Simulation summary

r2SCAN gives wurtzite-structure Al$_{0.67}$Sc$_{0.33}$N with 8.33% of its cation sites occupied by Ga ((0001) film at +1% biaxial strain, one quasi-random Al28Sc16Ga4N48 cell) (remark: not checked against measurements) a lattice parameter a of 3.301 Å and a unit-cell dimension along the c axis of 4.975 Å.
transition-state theory on ωB97M-V//r2SCAN+rVV10 gives the reaction O-H* + HfI4 → O-HfI3* + HI on hydroxylated monoclinic ZrO2(-111), with 4.5 bridging OH per nm² (1.33 nm² cell, gas at 10 Pa) (remark: r2SCAN+rVV10 missed its lab check on sticking probabilities; a lower path may exist; other bonds change too) a log10(k$_{rev}$/s⁻¹) at 250 °C of 12.5 and a log10 of the reaction probability at 250 °C of 0.0.
LC-ωPBE-D3(BJ)/SMD//B3LYP-D4 with no outer waters predicts that the aqueous half-reaction [Pt(OH)3(H2O)3]⁺ + 2 H⁺ + 2 e⁻ ⇌ [Pt(OH)(H2O)3]⁺ + 2 H2O (remark: the same calculation in ωB97M-V/SMD missed its lab check; the method's mean absolute error on like measurements is 0.44 V) has an E° vs SHE of 1.07 V.
r2SCAN+rVV10 predicts that a vacancy on an inner site of S in free-standing monolayer TiS3 (remark: depends on the cell's size; the same atoms are lower as another defect; not checked against measurements) has a formation enthalpy of the neutral defect relative to α-S of 2.62 eV, an energy of formation when neutral, titanium-rich environment of 1.13 eV and an energy of formation when neutral, sulfur-rich environment of 2.62 eV.
PBE0-D3(BJ)//ωB97X-D3(BJ) gives the gas-phase ligand exchange Ir(acac)(cod) + Si2H6 → IrH(cod) + CH3C(O)CHC(CH3)OSiH2SiH3 (acac: acetylacetonate, cod: 1,5-cyclooctadiene) (remark: not checked against measurements) a ΔH$_{rxn}$ at 298 K of 161.8 kJ mol⁻¹.
DD-r2SCAN gives a vacancy on the Hf sublattice in HfO$_{2}$ (Pca2$_{1}$, #29) (net spin 1 μB at charge -1 and 0 μB at charge -2) (remark: such barriers missed their lab check, and real ones can be far lower) a classical thermal barrier for electron capture from the 1D configuration-coordinate model, starting charge state -1 of 1.62 eV, an activation barrier for capture of an electron at charge -1, Marcus model of 1.43 eV and a non-radiative hole-capture barrier by Marcus theory, starting from charge state -2 of 0.07 eV.
r2SCAN predicts that an interstitial Ni atom in corundum (Al$_{2}$O$_{3}$) (in its lowest form at each charge) (remark: the supercell may bias an open shell's anisotropy; not checked against measurements) has a lowest principal value of the elastic dipole tensor for q = +1, E$_{F}$ = E$_{VBM}$ (positive = expansive) of 9.3 eV, a middle of the three eigenvalues of the elastic dipole P, charge state q = +1, Fermi level pinned at the VBM, P > 0 for expansion of 12.9 eV and a largest elastic dipole eigenvalue at charge +1, Fermi energy at the valence-band maximum (positive if the lattice expands) of 28.0 eV.
a mean-field microkinetic model on RPBE//rev-vdW-DF2 (worse than guessing on published processes) gives Co(CO)$_{3}$(NO)/Si$_{2}$Cl$_{6}$/H$_{2}$ thermal ALD of CoSi$_{2}$ (dosed in that order) on Si-terminated CoSi$_{2}$(111) (doses: 10 Pa for 2 s then 100 Pa for 10 s then 100 Pa for 10 s, with 5 s purges) (remark: this model missed its lab check; the model has no sink for the precursor's carbon, so any that stays limits growth; no growth of CoSi2; that may be false, as this functional puts deposition too far uphill) a net Co deposition per ALD cycle at 400 °C of 0.00 atoms/nm² and a net Si deposition per ALD cycle at 400 °C of 0.00 atoms/nm².